DFT results

Within DFT (PBEsol), tetragonal GaTiSb in No. 129 (remark: without LO-TO splitting) is found to have a highest Γ-point phonon frequency of 259 cm-1.
Within rVV10, monoclinic Tl₃La₃SeS₂Te₃ in No. 8 (remark: doubtful: it includes the strain energy of another functional's geometry) is found to have an E_mix (ref. LaTlSeTe and LaTlSTe, both R3m) of 0.496 meV/atom.